DFT results

[r2SCAN] ordered Mg0.5Zn0.5S (R3m, No. 160): D_calc = 3.03 g cm⁻³, energy relative to the most stable decomposition products = 34 meV per atom, cohesive energy (E_coh) = 3.57 eV atom⁻¹
[rev-vdW-DF2] As2 Ge3 Te6 (C2/m, No. 12): D_calc = 6.20 g cm⁻³, energy relative to the most stable decomposition products = 7 meV per atom; vs lab value: As2 Ge3 Te6 (trigonal, R-3m): density = 6.29 g/cm³ (X-ray density)
[r2SCAN+rVV10] Ca2 Cd1 Sb2 (Pm, No. 6): D_calc = 4.96 g cm⁻³, energy relative to the most stable decomposition products = 16 meV per atom, cohesive energy (E_coh) = 3.21 eV atom⁻¹
[vdW-DF-cx] B1 C2 Li3 (P-3m1, No. 164): D_calc = 1.60 g cm⁻³, energy relative to the most stable decomposition products = 89 meV per atom, density of states at the Fermi energy = 0.10 per eV per atom